{"formula": "YAlN2", "sg": "P3m1", "xc": "AM05", "hole mass (harmonic mean over directions) [m_e]": 1.694}
{"formula": "corundum-type Ga2O3", "case": "-2.4% uniaxial deformation along [11-20]", "xc": "vdW-DF-cx", "remark": "doubtful", "hole mass (harmonic mean over directions) [m_e]": 1.287}
{"formula": "Cs2CdPbBr6", "sg": "Fm-3m", "case": "+1% biaxial strain in the (001) plane", "xc": "PBE+D3(BJ)", "hole mass (harmonic mean over directions) [m_e]": 0.542, "energy relative to the unstrained cell [meV/atom]": 1.225, "mean in-plane stress, positive in tension [GPa]": 0.505}
{"formula": "CuAu-ordered AlInAs2", "sg": "P-4m2, no. 115", "case": "ε_biax = -1.2% in the (001) plane", "xc": "PBEsol", "hole mass (harmonic mean over directions) [m_e]": 0.114, "energy relative to the unstrained cell [meV/atom]": 2.058, "mean in-plane stress, positive in tension [GPa]": -1.103}
{"formula": "Sr2CaHf2O7", "sg": "I4mm, no. 107", "case": "at the lattice parameters of Sr2CaTi2O7", "xc": "PBE", "hole mass (harmonic mean over directions) [m_e]": 1.305}
{"formula": "GeSi2N4", "sg": "P21/m, no. 11", "case": "+2% equibiaxial strain in (001), other strain components zero", "xc": "vdW-DF", "hole mass (harmonic mean over directions) [m_e]": 1.116}
{"formula": "Be3Zn3S4Se2", "sg": "Cm", "case": "+1% uniaxial strain along [001]", "xc": "PBEsol", "hole mass (harmonic mean over directions) [m_e]": 0.401}
{"formula": "ZrTiO4", "sg": "Cm", "case": "+3% biaxial strain in the (001) plane, other dimensions held", "xc": "LDA", "hole mass (harmonic mean over directions) [m_e]": 1.540}